Simulation summary

* SiH₃SiH⁺ + H + 2e⁻ channel in electron ionization of gaseous Si₂H₅: PBE0-D3(BJ)//ωB97X-D3(BJ) (remark: not checked against measurements) thermochemical threshold energy at 0 K 11.25 eV
* TeF + O⁻ channel of DEA to gaseous TeOF: PBE0-D3(BJ)//ωB97X-D3(BJ) (remark: not checked against measurements) thermochemical threshold energy at 0 K 2.49 eV
* the gas-phase ion-pair formation e⁻ + AlHCl2 → AlHCl⁺ + Cl⁻ + e⁻: ωB97M-V//ωB97X-D3(BJ) (remark: not checked against measurements) thermochemical threshold energy at 0 K 8.85 eV
* gas-phase dissociative electron attachment e⁻ + n-C3F7 → C2F5⁻ + CF2, parent molecule: heptafluoropropyl radical: PBE0-D3(BJ)//ωB97X-D3(BJ) (remark: not checked against measurements) thermochemical threshold energy at 0 K 0.80 eV
* gas-phase dissociative ionization e⁻ + AlMe2(OCH2CF3) → AlMe(OCH2CF3)⁺ (rearranged) + CH3 + 2 e⁻: r2SCAN-D4//ωB97X-D3(BJ) (remark: not checked against measurements) thermochemical threshold energy at 0 K 9.38 eV
* gas-phase dissociative electron attachment e⁻ + MoO2(NEt2) → MoO(NEt2)⁻ + O: PBE0-D3(BJ)//ωB97X-D3(BJ) (remark: not checked against measurements) thermochemical threshold energy at 0 K 5.81 eV
* gas-phase dissociative electron attachment e⁻ + GaHEt → GaH⁻ + C2H5: PBE0-D3(BJ)//ωB97X-D3(BJ) (remark: not checked against measurements) thermochemical threshold energy at 0 K 1.10 eV
* the gas-phase dissociative electron attachment e⁻ + V(OH)4 → V(OH)3 + OH⁻: B2GP-PLYP-D3(BJ)//ωB97X-D3(BJ) (remark: not checked against measurements) thermochemical threshold energy at 0 K 2.27 eV